Calculated properties

Calculations on a (010) surface slab of O4 Ru1 Ti1 (about 13 Å thick ({110} on the underlying tetragonal axes), with S for the outermost O) with DFT (PBEsol) yield a total magnetic moment per atom of 0.09 μB per atom.
Calculations on wurtzite cadmium oxide with DFT (PBEsol) yield a formation energy from the elements of -1.02 eV/atom. As measured, CdO (monteponite, Fm-3m) has a formation enthalpy of -61.7 kcal/mol, or -1.34 eV/atom (298 K).
With PBE+D3(BJ), we obtain for a Sb-on-Se substitution (next to 3 W) in Se4 Ta1 W1 (P-6m2) (under +0.5% of biaxial strain in the (0001) plane, 1 in 16) (remark: doubtful) a density of states within about 0.4 eV of the Fermi energy of 0.454 states/eV per atom.
With SCAN, we obtain for a (001) surface slab of titanium disilicide (about 9 Å thick, with Hf for the outermost Ti) a work function Φ of 3.65 eV.
With PBE0, we obtain for Pb2 S1 Se1 (P4/mmm) (remark: doubtful: it includes the strain energy of another functional's geometry) a mixing energy relative to PbS and PbSe in the Fm-3m structure of 12.03 meV/atom.
Calculations on Ba1 Ca5 Li1 N2 Na1 (Amm2) with DFT (PBEsol) yield an average volume per atom of 30.1 Å3/atom.
With LAK, we obtain for the (11-20) surface of CdHgTe2 (R3m) (6.9 Å film) a CBM depth below vacuum of 3.85 eV.
With MACE-MPA-0+D3(BJ) (machine-learned potential), we obtain for an As-on-Te substitution (site 2 of 2) in Mo2 S1 Se2 Te1 (P3m1) (1 in 6) an energy of substitution of 0.17 eV.
With r2SCAN meta-GGA, we obtain for the (110) surface of B2 CoTi (Pm-3m) (4.2 Å film) (remark: doubtful) a total magnetic moment per atom of 0.03 μB per atom.
With r2SCAN meta-GGA, we obtain for a Sb-on-Si substitution in FeB-type titanium monosilicide (1 in 16) (remark: doubtful: it includes the strain energy of another functional's geometry) an energy of substitution of 1.91 eV.
With optB88-vdW, we obtain for P-copper tungsten sulfide a calculated E_g (direct) of 1.669 eV.
With DFT (PBE), we obtain for tantalum (110) (Im-3m) (11.7 Å film) a γ_surf of 2.33 J m⁻². Experiment gives Ta (Im-3m) a mean surface energy of 2.5 J/m² (solid-vapor, at the melting point).